Computed values

1. non-crystalline In–Ga–Zn oxide with [In]:[Ga]:[Zn] = 2:1:1, O atom (bonded to 2 In and 1 Ga; 2.94 Å from the defect) at interstitial H (charge +1; as a hydroxyl; nearest metals Ga at 2.4 Å, In at 2.7 Å, In at 2.8 Å, Ga at 2.9 Å and Zn at 3.0 Å): HSE06 on r2SCAN geometries (remark: such values missed their lab check; a learned potential made the glass) ¹⁷O quadrupole coupling constant (C_Q) 5.34 MHz